Q: What does PBEsol give for BaCaSn intermetallic [No. 62]?
A: The calculated smallest direct gap is 0.213 eV.

Q: What does r2SCAN+D3(BJ) give for substitutional Sb on the P site (Sb_P) in TiP2O6F2 [No. 147] (1 in 6)?
A: The lattice constant a is 5.116 Å, the mean distance from the doped site to its 4 nearest neighbours is 1.849 Å and the change in volume per atom is 4.311 %.

Q: What does PBEsol give for a (001)-oriented surface of CaNiGa4 intermetallic [No. 51] (13.6 Å film)?
A: The calculated band gap is 0.00 eV.

Q: What does rev-vdW-DF2 give for the neutral Te vacancy (V_Te) (site 2 of 2) in Pt4SSe5Te2 [No. 6] (24-atom cell)?
A: The density of states within about 0.4 eV of the Fermi level is 0.360 states/eV per atom.

Q: What does PET-MAD-S 1.6+D3(BJ) (machine-learned potential) give for WSTe [Amm2]?
A: The volume is 21.2 Å³ per atom.

Task: estimate the r2SCAN+D3(BJ) result for WSnS4 (tungsten tin sulfide) [No. 164].
Answer: lattice constant a 3.365 Å and lattice constant c 24.64 Å

Q: What does MACE-MPA-0 (machine-learned potential) give for a neutral Co-on-Y antisite (Co_Y) in LaYCo2 intermetallic [No. 38] (28-atom cell, from the pure elements)?
A: The formation energy is 1.91 eV.

Q: What does r2SCAN give for the neutral O vacancy (Vac_O) (next to 1 Ca and 5 Mg) in CaMg6VO8 (calcium magnesium vanadium oxide) [No. 123] (32-atom cell)?
A: The mean outward shift of the defect site's first shell of neighbours is 0.015 Å and the largest shift of a host atom is 0.035 Å.

Q: What does PBEsol give for the (100) surface of TiMnSb [P4/nmm] (10.2 Å film) (remark: doubtful)?
A: The surface energy is 1.74 J/m².

Q: What does PBEsol give for a neutral Sc interstitial (Sc_i) in ScZr4Se8 (scandium zirconium selenide) [No. 166] (26-atom cell)?
A: The density of states within about 0.4 eV of the Fermi level is 0.459 states/eV per atom.

Q: What does PBEsol give for the neutral As vacancy (V_As) in rock-salt UAs (32-atom cell)?
A: The mean outward shift of the defect site's first shell of neighbours is -0.141 Å and the largest shift of a host atom is 0.141 Å.

Task: estimate the r2SCAN+D3(BJ) result for the neutral S vacancy (V_S) (next to 6 Sr) in RaSr2S3 (radium strontium sulfide) [No. 164] (24-atom cell, from the pure elements).
Answer: formation energy 5.59 eV

Task: estimate the vdW-DF2 result for the neutral In vacancy (V_In) in InAl5P2As4 [No. 156] (48-atom cell).
Answer: net spin moment of the cell 1.069 μB and largest spin moment on one atom 0.543 μB

Task: estimate the r2SCAN result for a (11-20)-oriented surface of Ba2PtNi intermetallic [No. 160] (8.6 Å film).
Answer: density of states within about 0.2 eV of the Fermi level 0.681 states/eV per atom, spin polarisation near the Fermi level -11.22 % and largest spin moment on one atom 0.381 μB

Q: What does HSE06 give for BaPdP (barium palladium phosphide) [No. 109] (remark: doubtful: it includes the strain energy of another functional's geometry)?
A: The formation energy is -1.03 eV per atom.

Q: What does HSE06 give for Mn7VB8 [P-1] (middle pair)?
A: The density of states within about 0.4 eV of the Fermi level is 0.268 states/eV per atom, the spin polarisation near the Fermi level is -10.15 %, the net spin moment of the cell is 36.73 μB and the largest spin moment on one atom is 3.019 μB.